Calculated properties

At the r2SCAN+rVV10 level, CF/Si(100)-(2×1)-Cl (one Cl bonded to each dimer atom) (coverage 0.85 per nm², reacted: its C on 2 Si, inserted into a surface bond, and in the surface 1 Si-Si bond opened) (remark: not checked against measurements; other products may be lower) shows a reactive adsorption energy relative to the gas-phase molecule (negative = exothermic) of -3.32 eV.

According to HSE06, N on O's site next to N on O's site in wurtzite ZnO (P63mc) (in its lowest form at each charge) (remark: the pair may not be bound; not checked against measurements) has a hydrostatic strain-induced shift in formation energy for charge state q = -2 at ΔV/V = -1.5%, with EF at the valence band maximum of 32 meV, a hydrostatic strain-induced shift in formation energy for charge state q = -2 at ΔV/V = +1.5%, with EF at the valence band maximum of -36 meV, a strain-induced shift in formation energy under -2% in-plane biaxial strain on (001), q = -2, EF = E_VBM of 10 meV, a strain-induced shift in formation energy under +2% in-plane biaxial strain on (001), q = -2, EF = E_VBM of -31 meV, a formation energy at -1% strain under [100] uniaxial stress relative to the unstrained crystal, charge state -2, energetically most favourable orientation, Fermi level at the valence band maximum of -35 meV and a formation energy at +1% strain under [100] uniaxial stress relative to the unstrained crystal, charge state -2, energetically most favourable orientation, Fermi level at the valence band maximum of -42 meV.

According to harmonic transition-state theory on r2SCAN+rVV10//rev-vdW-DF2, the decomposition of SiH2Cl2* to SiH2Cl* + Cl* on the Co/Si termination of CoSi(100) in the presence of preadsorbed cobalt (20.5 atoms/nm²) (1.17 nm² surface supercell) (remark: the same calculation in rev-vdW-DF2 missed its lab check on clean surfaces' barriers; the energy of spin polarization is rev-vdW-DF2's; it may split as it lands; the saddle is mainly another motion than the bond's breaking; the slab's lower magnetic state isn't used; further bonds break past the saddle) has a decadic logarithm of the forward rate coefficient in s⁻¹ at 200 °C of 10.9, a decadic logarithm of the forward rate coefficient in s⁻¹ at 300 °C of 11.1 and a decadic logarithm of the forward rate coefficient in s⁻¹ at 400 °C of 11.3.

At the r2SCAN on r2SCAN+rVV10 geometries level, the reaction Si-O + H2O → Si-OH + H-O of one molecule with one Si-O bond in borophosphosilicate glass with three B and two P to 14 Si (modelled as Si28B6P4O75) (mean over 3 typical bonds) (remark: the same calculation in r2SCAN+rVV10 missed its lab check on reaction energies; the glass is a bond-switching model) shows an overall reaction energy from the free gas molecule and guest-free glass to the product (negative if downhill) of 0.45 eV.